PBEsol on r2SCAN geometries run on HfN (space group Fm-3m), vacancy-mediated migration of Ni, Hf-site substitutional–vacancy pair, vacancy also on the Hf site (remark: not checked against measurements) finished: impurity–vacancy binding energy (positive if attractive) = -0.01 eV
optB86b-vdW on r2SCAN geometries run on NbB2 (space group P6/mmm), vacancy-mediated migration of Cu, Nb-site substitutional–vacancy pair, vacancy also on the Nb site (remark: not checked against measurements) finished: impurity–vacancy binding energy (positive if attractive) = 0.10 eV
optB86b-vdW on r2SCAN geometries run on Al3Sc (space group Pm-3m), vacancy-mediated migration of Au, Al-site substitutional–vacancy pair, vacancy also on the Al site (remark: not checked against measurements) finished: impurity–vacancy binding energy (positive if attractive) = -0.07 eV
RPBE on r2SCAN geometries run on Ti2AlN (space group P63/mmc), vacancy-mediated migration of Cu, Al-site substitutional–vacancy pair, vacancy also on the Al site (remark: not checked against measurements) finished: impurity–vacancy binding energy (positive if attractive) = -0.06 eV
PBEsol on r2SCAN geometries run on TiN (space group Fm-3m), vacancy-mediated migration of Al, N-site substitutional–vacancy pair, vacancy also on the N site (remark: not checked against measurements) finished: impurity–vacancy binding energy (positive if attractive) = 0.13 eV
RPBE on r2SCAN geometries run on Ta2AlC (space group P63/mmc), vacancy-mediated migration of Ru, Al-site substitutional–vacancy pair, vacancy also on the Al site (remark: not checked against measurements; the host rearranges differently round the pair and the lone vacancy) finished: impurity–vacancy binding energy (positive if attractive) = -0.06 eV
DFT (r2SCAN) run on Ta2N (space group P-31m), vacancy-mediated migration of Ni, Ta-site substitutional–vacancy pair, vacancy also on the Ta site (remark: not checked against measurements) finished: impurity–vacancy binding energy (positive if attractive) = 0.34 eV
RPBE on r2SCAN geometries run on Ti2N (space group P42/mnm), vacancy-mediated migration of Pt, Ti-site substitutional–vacancy pair, vacancy also on the Ti site (remark: not checked against measurements) finished: impurity–vacancy binding energy (positive if attractive) = 0.55 eV
RPBE on r2SCAN geometries run on W2C (space group P-31m), vacancy-mediated migration of Al, W-site substitutional–vacancy pair, vacancy also on the W site (remark: not checked against measurements) finished: impurity–vacancy binding energy (positive if attractive) = 0.06 eV
optB86b-vdW on r2SCAN geometries run on NbC (space group Fm-3m), vacancy-mediated migration of Co, C-site substitutional–vacancy pair, vacancy also on the C site (remark: not checked against measurements) finished: impurity–vacancy binding energy (positive if attractive) = 0.01 eV
DFT (r2SCAN) run on TaSi2 (space group P6222), vacancy-mediated migration of Ag, Si-site substitutional–vacancy pair, vacancy also on the Si site (remark: not checked against measurements) finished: impurity–vacancy binding energy (positive if attractive) = 0.09 eV
RPBE on r2SCAN geometries run on ZrN (space group Fm-3m), Si migration by the vacancy mechanism, on Zr's site, paired with a vacancy of Zr (remark: not checked against measurements) finished: impurity–vacancy binding energy (positive if attractive) = 0.44 eV